First-principles data

1. Pt2ScLu in #225: DFT-r2SCAN modulus of elasticity in shear 35 GPa, Young modulus 97 GPa
2. RbIn2Cl2F5 in I4/mmm: r2SCAN+rVV10 modulus of elasticity in shear 16 GPa, Young modulus 39 GPa